Simulation summary

GaAs (gallium arsenide), substitutional I on the As site (IAs), charge state +2, free-carrier scattering neglected, defect concentration 1 × 10²⁰ cm⁻³
functional: PBEsol (partly with r2SCAN force constants) + T-matrix and Boltzmann transport
remark: the same calculation in r2SCAN missed its lab check on dopants that give free carriers; the defect's scattering is probably a little low
⟨τ_ph-def⁻¹⟩ at 0.5 THz (IFC perturbation only): 0.054 ns⁻¹
⟨τ_ph-def⁻¹⟩ at 1 THz (IFC perturbation only): 1.2 ns⁻¹
⟨τ_ph-def⁻¹⟩ at 1.5 THz (IFC perturbation only): 19 ns⁻¹
⟨τ_ph-def⁻¹⟩ at 2 THz (IFC perturbation only): 46 ns⁻¹
⟨τ_ph-def⁻¹⟩ at 3 THz (IFC perturbation only): 28 ns⁻¹
⟨τ_ph-def⁻¹⟩ at 4 THz (IFC perturbation only): 190 ns⁻¹